orthorhombic PtErGe (Pnma) by r²SCAN => density 12.76 g/cm3, signed distance to the hull of all other phases (positive above) -120 meV/atom, D(E<sub>F</sub>) 0.37 per eV per atom
triclinic V<sub>4</sub>SnO<sub>12</sub> (P-1) by r²SCAN => static relative permittivity 11.1
SrZn2As2 (P-3m1) by HSE06 with spin-orbit coupling where it matters, at 300 K => HSE06 density-of-states hole mass m<sub>dh</sub> 0.29 m0
monoclinic CdAg<sub>2</sub>SiSeS<sub>3</sub> (Cm) by full matrix elements in PBEsol, on HSE06's bands => full-matrix-element electron mobility 330 cm²/Vs
AgAlTeS (Cc) by HSE => computed band gap E<sub>g</sub> 2.43 eV
rhombohedral Bi<sub>2</sub>CaTe<sub>4</sub> (R-3m) by r²SCAN => density 6.44 g/cm3, signed distance to the hull of all other phases (positive above) 23 meV/atom, cohesion energy 2.97 eV atom⁻¹
monoclinic MnNaK<sub>2</sub>O<sub>4</sub> (P2<sub>1</sub>/m) by r2SCAN+U => minimum optical vibrational frequency 61 1/cm
SrYCuS3 (Pnma) by HSE => computed band gap E<sub>g</sub> 2.23 eV
monoclinic VBa<sub>2</sub>O<sub>4</sub> (P2<sub>1</sub>/c) by r2SCAN+U => computed band gap E<sub>g</sub> 1.02 eV
Ag2ZrF7 (C2/c) by PBE0 => average volume per atom 14.7 Å^3/atom
hexagonal Hg<sub>2</sub>La (P6/mmm) by rev-vdW-DF2 => E<sub>form</sub> -0.54 eV atom⁻¹
orthorhombic RuSrSi<sub>2</sub> (Cmcm) by r²SCAN => density 5.18 g/cm3, signed distance to the hull of all other phases (positive above) 139 meV/atom, cohesion energy 4.85 eV atom⁻¹, D(E<sub>F</sub>) 0.56 per eV per atom
Sc2TiO5 (Amm2) by r2SCAN, for one domain at 0 K => magnitude of the longitudinal piezoelectric coefficient d<sub>33</sub> along c 0.4 pC/N
monoclinic Nb<sub>2</sub>SnO<sub>6</sub> (C2/c) by derived from AMSET without the carriers' screening of phonons (r2SCAN's bands fitted to HSE06's, with spin-orbit coupling), and from the phonons' Boltzmann equation (r2SCAN) => dimensionless figure of merit at 900 K, optimized over hole concentration, with the phonon thermal conductivity scaled from 300 K 0.148
Sm-type Li (01-18) by r2SCAN+rVV10 => E<sub>surf</sub> 0.54 J m⁻²
BaSCl (Immm) by r2SCAN+rVV10 => E<sub>form</sub> -2.33 eV atom⁻¹
Cu2ZnSiSe2S2 (Pc), temperature: 600, bands: hse06, carriers: holes, doping: 19 by r2SCAN's bands fitted to HSE06's (with spin-orbit coupling) => HSE06 band gap of the underlying bands, including spin–orbit coupling 2.51 eV
CdPo (F-43m) by r²SCAN => density 6.93 g/cm3, signed distance to the hull of all other phases (positive above) -220 meV/atom, cohesion energy 1.99 eV atom⁻¹; vs expt.: density 7.2 g/cm³ (sphalerite)
rhombohedral Pd<sub>3</sub>Ge<sub>4</sub> (R-3m) by r2SCAN+rVV10 => average volume per atom 17.2 Å^3/atom
2H delafossite AlCuO<sub>2</sub>, temperature: 300, mass of: Cu, mass: 107.9 by Boltzmann equation in r2SCAN, with Cu's mass set to 107.9 => directionally averaged κ<sub>L</sub> at 300 K from the r2SCAN phonon BTE with one element's mass altered 59.74 W m⁻¹ K⁻¹, largest principal value of the r2SCAN BTE lattice thermal conductivity tensor at 300 K with the mass of one element artificially altered 69.29 W m⁻¹ K⁻¹, minimum over directions of the lattice thermal conductivity κ<sub>l</sub> at 300 K from r2SCAN Boltzmann transport with mass substitution on one element 54.96 W m⁻¹ K⁻¹, κ<sub>lat</sub> anisotropy ratio (max/min) at 300 K from the r2SCAN phonon BTE with mass substitution on a single element 1.26, r2SCAN BTE isotope-pure κ<sub>ph</sub> at T = 300 K, averaged over directions, with one element assigned a different mass 60.89 W m⁻¹ K⁻¹, mean relative phonon linewidth at 300 K (BTE, r2SCAN, one element's mass changed) 1.43 %
rhombohedral HfCaN<sub>2</sub> (R-3m) by Boltzmann equation in the hybrid HSE06 => wave-like tunneling fraction of κ<sub>L</sub> at 300 K from the Boltzmann transport equation with HSE06 1.33 %, max/min LTC anisotropy at 300 K (DFT-HSE06 + BTE) 1.69, HSE06-BTE phonon thermal conductivity at 300 K, minimised over all directions 10.45 W m⁻¹ K⁻¹, phonon ⟨Γ/ω⟩ at 300 K (HSE06, BTE) 2.03 %, average lattice thermal conductivity at 300 K (HSE06) 15.2 W m⁻¹ K⁻¹
tetragonal ZnMg<sub>2</sub>N<sub>2</sub> (I4/mmm) by r2SCAN, quasi-harmonic to first order => mean linear thermal expansion coefficient at 300 K from r2SCAN 10.8 ppm/K, mean α<sub>L</sub> (r²SCAN, 300–1000 K) 12.7 ppm/K, mode-averaged Grüneisen parameter at 300 K calculated with the r²SCAN functional 1.36, r2SCAN thermal pressure coefficient at 300 K 3.68 MPa/K, axial thermal expansivity along a at T = 300 K from r²SCAN 14.1 ppm/K, linear thermal expansion coefficient along the b axis at 300 K (r2SCAN) 14.1 ppm/K
orthorhombic V<sub>2</sub>InO<sub>5</sub> (Cmcm) by r²SCAN => phonon mean free path at 50% cumulative lattice thermal conductivity at 300 K (BTE, r2SCAN) 24.2 nm, 4ph scattering rate Γ<sub>4ph</sub> normalised by the total rate for heat-carrying modes at 300 K (BTE with r2SCAN force constants) 9.7 %
tetragonal Al<sub>2</sub>TeSe<sub>4</sub> (I4/m) by HSE => 300 K lattice thermal conductivity (LTC) along a from the Peierls–Boltzmann equation using HSE06 3.00 W m⁻¹ K⁻¹, lattice thermal conductivity along the b axis at 300 K from the Boltzmann transport equation with HSE06 3.00 W m⁻¹ K⁻¹, HSE06 κ<sub>ph</sub>(300 K) along the crystallographic c axis from the Peierls–Boltzmann equation 5.14 W m⁻¹ K⁻¹, HSE06 BTE mean free path Λ<sub>50</sub> at 50% thermal conductivity accumulation at 300 K 44.3 nm, direction-averaged LTC in the isotopically pure limit at 300 K (phonon BTE at the HSE06 level) 3.77 W m⁻¹ K⁻¹, Γ<sub>4ph</sub>/Γ<sub>total</sub> of heat-carrying modes (300 K, BTE, HSE06) 8.2 %